DFT results

Q: What does r²SCAN+rVV10 give for Vac_Cu (q = 0) in CuGa2Te4 (I-42m, tetragonal) (Cu-rich chemical potentials)?
A: The ΔEf is 0.81 eV.

Task: estimate the r²SCAN+rVV10 result for the AlInSe2 (110) surface (I4/mcm, tetragonal).
Answer: ionization energy 4.90 eV

Q: What does r2SCAN give for BaNb2O11V2 (R-3m, rhombohedral)?
A: The E_f is -2.89 eV atom⁻¹.

Q: What does HSE06+D3 give for HfSe6Zr2 (P-3m1, trigonal)?
A: The volume is 23.7 Å³/atom.

Task: estimate the r2SCAN result for a dilute Na impurity in N2ScTi (R-3m, rhombohedral).
Answer: E_sol(Na_Sc) -0.04 eV, heat of solution of sodium on the scandium sublattice at the solubility limit 0.16 eV and ΔV per Na-for-Sc substitution 0.4 Å3

Q: What does r2SCAN give for the BaO4Sr3 (210) surface (Pm-3m, cubic)?
A: The E_surf is 0.80 J m-2.

Task: estimate the r²SCAN+U result for CaV3O5 (P21/m).
Answer: maximum local magnetic moment 2.00 μB, μ0M 0.00 T and FM stabilisation energy against the most favourable competing order -109 meV per magnetic atom

Q: What does r2SCAN give for ScInS3 (Fddd)?
A: The net magnetization is 0.00 μB per atom.

Task: estimate the HSE06 result for Ag2F4Pd (I4/mmm, tetragonal).
Answer: calculated smallest valence-to-conduction band separation at the same k-point 3.64 eV

Task: estimate the r²SCAN+rVV10 result for AgIn16Ga15Sb32 (I-4m2).
Answer: compression modulus 50 GPa

Task: estimate the r²SCAN+rVV10 result for AuClCs4 (P2/m, monoclinic).
Answer: volume 64.4 Å³/atom

Q: What does r²SCAN+rVV10 give for Ga3O7P (R3m, rhombohedral)?
A: The shear modulus of elasticity is 68 GPa and the modulus of elasticity is 181 GPa.

Q: What does r2SCAN give for N2Na2Zr (P-3m1, trigonal)?
A: The E_f is -0.86 eV atom⁻¹.

Q: What does r²SCAN, against HSE06's band edges give for Zn_i in Bi2O5Zr (Pnma, orthorhombic)?
A: The defect donor level below the conduction band edge is 0.17 eV and the depth ΔE of the deepest defect level from the closer of Ec and Ev is 0.17 eV.

Q: What does r²SCAN+rVV10 give for CaNd2Te4 (I-42d) (remark: 4f moments left out)?
A: The net magnetization is 0.00 μB per atom.

Task: estimate the PBEsol result for the Pd2Pt3Sr (30-31) surface (P6/mmm, hexagonal).
Answer: WF 4.37 eV

Task: estimate the PBEsol result for Ti3V2Si3 (P63/mcm).
Answer: shear modulus of elasticity 94 GPa and modulus of elasticity 239 GPa

Q: What does r2SCAN give for L12 trinickel silicide?
A: The shear modulus of elasticity is 117 GPa and the modulus of elasticity is 303 GPa.
In experiments on it, the Young's modulus is 139.3 GPa.

Q: What does r2SCAN give for LiNd2Si2 (P4/mbm, tetragonal) (remark: 4f moments left out)?
A: The maximum local magnetic moment is 0.10 μB, the μ0M is 0.08 T and the magnitude of the spin polarization at the Fermi level is 32 %.

Q: What does r²SCAN+D4 give for I2PTh2 (P-3m1, trigonal)?
A: The volume is 33.4 Å³/atom.

Task: estimate the r²SCAN+rVV10 result for the (110) surface of In4As3Se (Pm-3m).
Answer: WF 4.52 eV

Task: estimate the r²SCAN+rVV10 result for the BaTl8 (112) surface (I4/mmm, tetragonal).
Answer: WF 3.35 eV

Q: What does r²SCAN+U give for Mo11O48VW12 (Cmmm, orthorhombic)?
A: The E_f is -2.13 eV atom⁻¹.

Q: What does r2SCAN give for Hf7O16Ti (P2, monoclinic)?
A: The net magnetization is 0.00 μB per atom.

Q: What does r²SCAN+rVV10 give for the HgK2SnTe4 (100) surface (I-42m, tetragonal)?
A: The ionization energy is 5.51 eV.

Task: estimate the r²SCAN with the RPA's correction result for a neutral Cd vacancy in CuCd2InSe4 (I-42m).
Answer: V_Cd formation energy (RPA-corrected) 2.55 eV

Q: What does r²SCAN+D4 give for Bi3SbTe6 (R-3m, rhombohedral)?
A: The density is 7.21 g cm⁻³ and the decomposition energy (negative if stable) is -2 meV per atom.

Q: What does r²SCAN+rVV10 give for S3V (P-1, triclinic) (without spin polarization)?
A: The volume is 17.4 Å³/atom.

Task: estimate the r2SCAN result for MnMoV6 (P4/mmm, tetragonal).
Answer: maximum local magnetic moment 2.04 μB, μ0M 0.00 T, magnitude of the spin polarization at the Fermi level 0.00 % and FM stabilisation energy against the most favourable competing order -10 meV per magnetic atom

Task: estimate the r2SCAN result for the ErFe9Ti2 (02-21) surface (R-3m, rhombohedral).
Answer: E_surf 2.25 J m-2

Task: estimate the r²SCAN+rVV10 result for Vac_Fe (q = 0) in L21 FeRu2Si (Fe-rich chemical potentials).
Answer: ΔEf 1.94 eV

Q: What does PBEsol give for the PZr3 (310) surface (P4_2/n, tetragonal)?
A: The WF is 3.34 eV.